NiSi₂(110) (Fm3̄m)/InGaZnO₄(112̄0) (R3m) interface, lattice match 2 by r²SCAN+rVV10 => shortest distance across 1.65 Å, interface dipole 0.626 eV
Pm-3m RuAl(110) on I4/mmm Sr2TiO4(001) by r²SCAN+rVV10 => shortest distance across 1.86 Å, interface dipole 3.09 eV
PtSe₂(0001) (P3̄m1)/NaInSe₂(112̄0) (R3̄m) interface by r²SCAN+rVV10 => shortest distance across 3.00 Å, interface dipole 0.306 eV
Nb₃Si₂(100) (P4/mbm)/AgInS₂(110) (I4̄2d) interface by r²SCAN+rVV10 => shortest distance across 2.39 Å, interface dipole -1.85 eV
PrAlO₃(011̄2) (R3̄c)/ZnO(112̄0) (P6₃mc) interface by r²SCAN+rVV10 => shortest distance across 1.88 Å
NiAs(101̄0) (P6₃/mmc)/Sb₂AsS₂(201̄) (C2/m) interface by r²SCAN+rVV10 => shortest distance across 2.93 Å, interface dipole 0.452 eV
Pm-3m YZn(110) on F-43m AlAs(110) by r²SCAN+rVV10 => shortest distance across 2.60 Å, interface dipole -0.559 eV
Pnma Cr3C2(001) on Ima2 Ca2Al2O5(010) by r²SCAN+rVV10 => shortest distance across 1.97 Å, interface dipole 1.45 eV
MgCl₂(0001) (P3̄m1)/AlN(0001)A (P6₃mc) interface by r²SCAN+rVV10 => shortest distance across 3.17 Å
Ta(110) (Im3̄m)/Te(101̄0) (P3₁21) interface by r²SCAN+rVV10 => shortest distance across 2.67 Å, interface dipole 0.278 eV
PrHg(111) (Pm3̄m)/Cs₂O(0001) (R3̄m) interface by r²SCAN+rVV10 => shortest distance across 3.53 Å, interface dipole 1.92 eV
Ti₅Al₂C₃(0001) (R3̄m)/MoS₂(0001) (P6₃/mmc) interface by r²SCAN+rVV10 => shortest distance across 2.49 Å, interface dipole -0.193 eV
PdAs₂(100) (Pa3̄)/YCuO₂(112̄2) (P6₃/mmc) interface by r²SCAN+rVV10 => shortest distance across 1.80 Å, interface dipole 1.76 eV
ThTe(110) (Pm3̄m)/K₂S(110) (Fm3̄m) interface, lattice match 2 by r²SCAN+rVV10 => shortest distance across 3.16 Å, interface dipole 1.18 eV
Pt(110) (Fm3̄m)/TlCl(110) (Pm3̄m) interface, lattice match 2 by r²SCAN+rVV10 => shortest distance across 2.37 Å, interface dipole 1.02 eV
P21/m MoTe2(001) on F-43m InAs(110) by r²SCAN+rVV10 => shortest distance across 3.57 Å, interface dipole -0.0619 eV